C$_7$H$_5$NO$_5$ (space group P$\bar{1}$), biaxially strained by +0.75% in the (001) plane
functional: DFT-LDA
computed direct gap E$_g$,dir: 2.588 eV

PbClI (space group P4/nmm)
functional: HSE06 hybrid DFT
computed direct gap E$_g$,dir: 3.557 eV